Calculated properties

## PtIn2 in Fm-3m, neutral In vacancy, 24-atom cell, In-rich
GGA-PBEsol results
formation enthalpy: 1.83 eV

## tetragonal SrPd₂As₂ (100) in P4/nmm, film 8.8 angstroms in thickness
GGA-PBEsol results
average nearest-neighbor distance: 2.614 angstrom
z_max − z_min of the slab's atomic positions: 6.981 angstrom
minimum interatomic distance: 2.448 angstrom

## tetragonal PdAu (100) in P4/nmm, film 4.3 angstroms in thickness
LDA results
mean density of states in a window of roughly ±0.2 eV centred on E_F: 1.084 states/eV per atom

## RhSn in P213
optB88-vdW results
calculated band gap E_g: 0.00 eV

## orthorhombic Sb₃N₅ (001) in Cmcm, film 10.4 angstroms in thickness
GGA-PBE results
electron affinity χ: 5.38 eV

## ilmenite-type MgTiO₃ (0001), film 18.7 angstroms in thickness
HSEsol results
calculated direct gap E_g,dir: 3.741 eV
observed: bulk MgTiO3 (R-3): band gap 3.7 eV (298 K)

## monoclinic Hf₂SnS₆ in C2/m, 2D form, layer count 1
rev-vdW-DF2 results
formation energy per atom: -1.22 eV per atom

## monoclinic Al₂Ga₄Se₃S₃ in Cm
LDA results
hole conductivity effective mass (directional harmonic mean): 0.353 mₑ